ordered Ge0.5Si0.5O2 (P2/c) / DFT-PBE / smallest first-neighbour distance of germanium 1.881 Å / maximum distance from Ge to its first-shell neighbors 1.978 Å
Sc7InN8 (C2/m), +2.25% uniaxial strain along [010], other dimensions held / DFT-PBE / mean NN distance 2.239 Å / smallest first-neighbour distance of scandium 2.199 Å / maximum distance from Sc to its first-shell neighbors 2.322 Å
In1 O3 Sc1 (P6_3/mmc) / DFT-PBEsol / atomic volume 12.8 Å³/atom
Nd1 Sm1 Zn2 (Fm-3m) / DFT-PBEsol / mass density 7.501 g/cm³ / mean NN distance 3.127 Å / lattice constant a 7.222 Å / average Zn-site bond length (8 nearest neighbors) 3.127 Å
Ca1 O6 Sr1 Zr2 (I-42m) / DFT-r2SCAN / hole effective mass (harmonic mean over directions) 1.067 m_e
Hf1 O6 Pb2 Ti1 (Pmm2) / RPBE (remark: doubtful) / hole effective mass (harmonic mean over directions) 0.561 m_e
ordered Ga1.5Al0.5O3 (Cm), [001] axis strained uniaxially by +1.5% / DFT-PBEsol / maximum distance from Ga to its first-shell neighbors 2.100 Å / average lateral strain -0.501 %
ordered Hf0.5Zr0.5O2 (Pc), [100] axis strained uniaxially by +0.5% / DFT-r2SCAN / atomic volume 11.7 Å³/atom